Calculated properties

Task: estimate the DFT (PBEsol) result for Ba2HfZrO6 (P4/mmm).
Answer: wavenumber of the lowest-lying optical phonon at the Brillouin zone centre (negative if imaginary) 80.20 cm-1, average ε∞ 4.828, polarization-averaged long-wavelength refractive index 2.197 and birefringence (ne − no) -0.001

Q: What does BLYP give for Pd2Si (dipalladium silicide) (Fm-3m) (biaxial ε∥ = +1%, (001) plane)?
A: The wavenumber of the lowest-lying optical phonon at the Brillouin zone centre (negative if imaginary) is 147.0 cm-1.

Q: What does CHGNet 0.3.0 (machine-learned potential) give for LiMg (P-6m2) (biaxial ε∥ = +1.5%, (10-10) plane)?
A: The wavenumber of the lowest-lying optical phonon at the Brillouin zone centre (negative if imaginary) is 104.8 cm-1.

Task: estimate the PET-MAD-S 1.6 (machine-learned potential) result for Hg6SSe5 (P3m1).
Answer: wavenumber of the lowest-lying optical phonon at the Brillouin zone centre (negative if imaginary) 16.75 cm-1

Q: What does SevenNet-0 (machine-learned potential) give for TaNbTiN3 (Amm2)?
A: The wavenumber of the lowest-lying optical phonon at the Brillouin zone centre (negative if imaginary) is 103.6 cm-1.

Task: estimate the SevenNet-l3i5 (machine-learned potential) result for TaNb2AsO10 (P4mm).
Answer: wavenumber of the lowest-lying optical phonon at the Brillouin zone centre (negative if imaginary) -198.7 cm-1

Task: estimate the DFT (PBEsol) result for CaCuP (P63/mmc) (uniaxial strain ∥ [0001]: +1.5%).
Answer: wavenumber of the lowest-lying optical phonon at the Brillouin zone centre (negative if imaginary) 98.67 cm-1

Q: What does DFT (PBE) give for InGaPSb (Pmm2) (-0.8% biaxial strain in the (001) plane)?
A: The wavenumber of the lowest-lying optical phonon at the Brillouin zone centre (negative if imaginary) is 53.23 cm-1.

Task: estimate the PET-OMAD-S+D3(BJ) (machine-learned potential) result for InSbSe3 (R3m).
Answer: wavenumber of the lowest-lying optical phonon at the Brillouin zone centre (negative if imaginary) 55.50 cm-1

Q: What does vdW-DF-cx give for 2H-SnS2 (P-3m1) (+0.5% biaxial strain in the (0001) plane)?
A: The wavenumber of the lowest-lying optical phonon at the Brillouin zone centre (negative if imaginary) is 197.9 cm-1.

Q: What does MACE-MPA-0 (machine-learned potential) give for TiSi (titanium monosilicide) (Cmmm) (uniaxial strain ∥ [001]: -3.6%)?
A: The wavenumber of the lowest-lying optical phonon at the Brillouin zone centre (negative if imaginary) is 158.7 cm-1.

Task: estimate the DFT (PBEsol) result for LaAg2 (P6/mmm) (on the lattice of LaCu2).
Answer: wavenumber of the lowest-lying optical phonon at the Brillouin zone centre (negative if imaginary) 17.35 cm-1